1. a-InGaZnO<sub>4</sub> (low density, 5.24 g/cc), O atom (bonded to 2 In and 2 Zn; 3.85 Å from the defect) at an O vacancy holding one H (charge -1; as H on metal; the missing O was bonded to 1 Ga and 2 Zn; nearest metals Zn at 1.6 Å, Ga at 1.7 Å, Zn at 2.1 Å, Zn at 2.8 Å and Zn at 3.7 Å): LAK on r2SCAN geometries (remark: such values missed their lab check; a learned potential made the glass; it may ionize in a larger cell; metals trap two of the electrons, and in HSE06 such forms are almost never as stable as charge +1; the sign means little, as η is near 1) ¹⁷O quadrupole coupling C_Q (eQV_zz/h) 1.38 MHz